Computed values

Compound  Space group  Theory  Remark  Result
Ba4PdSi3  #25  r2SCAN  -  C11 44.9 GPa; C12 20.1 GPa; C13 16.2 GPa; C22 64.6 GPa; C23 25.1 GPa; C33 46.6 GPa
MgSnP2O7  #14  r2SCAN  -  C44 30.1 GPa; C55 49.4 GPa; C66 41.0 GPa; C15 -9.3 GPa; C25 -10.1 GPa; C35 17.4 GPa
Mg2Pd2Au3  #12  r2SCAN  -  C46 5.8 GPa
Ba5Ti2N6  #2  r2SCAN  -  C45 6.3 GPa; C46 -5.6 GPa; C56 1.9 GPa
P2S7  #14  r2SCAN+rVV10  -  C11 30.6 GPa; C12 6.2 GPa; C13 4.6 GPa; C22 21.3 GPa; C23 2.4 GPa; C33 36.6 GPa
CsAlH5As3O12  #9  r2SCAN  -  C44 16.5 GPa; C55 30.3 GPa; C66 28.7 GPa; C15 -2.1 GPa; C25 -0.3 GPa; C35 1.4 GPa
BaP3  #12  r2SCAN  -  C46 3.1 GPa
Sc2Ga3Si2  #12  r2SCAN  -  C46 0.7 GPa
Mo6PtGa  #200  r2SCAN  -  C11 501 GPa; C12 146 GPa; C44 96.9 GPa
W2RhIr5  #38  r2SCAN  -  C11 698 GPa; C12 223 GPa; C13 230 GPa; C22 657 GPa; C23 215 GPa; C33 647 GPa
ScPtSi3  P2/m  r2SCAN  -  C46 8.6 GPa
FeTi(PO4)2  #1  r2SCAN+U  -  C11 183 GPa; C12 110 GPa; C13 108 GPa; C22 192 GPa; C23 99.0 GPa; C33 207 GPa
Zr3Ni2RhGa3  #189  r2SCAN  -  C11 255 GPa; C12 99.5 GPa; C13 131 GPa; C33 184 GPa; C44 87.8 GPa
MgGa2SnO6  R3  r2SCAN  -  C11 346 GPa; C12 155 GPa; C13 109 GPa; C33 308 GPa; C44 79.4 GPa; C14 17.8 GPa
Sr3CuTa2O9  #12  r2SCAN  elastically unstable  C44 -23.3 GPa; C55 85.8 GPa; C66 18.8 GPa; C15 22.4 GPa; C25 -0.1 GPa; C35 15.6 GPa
YScP  I4/mmm  r2SCAN  -  C11 146 GPa; C12 53.1 GPa; C13 48.8 GPa; C33 169 GPa; C44 61.0 GPa; C66 66.4 GPa